First-principles data

With LDA, we obtain for tetragonal K2Na2SeTe [P4mm, #99] (remark: doubtful) a hole mass (harmonic mean over directions) of 0.673 m_e.

With EV93, we obtain for orthorhombic YZn3Ni2 [Cmmm, #65] a calculated band gap of 0.0 eV.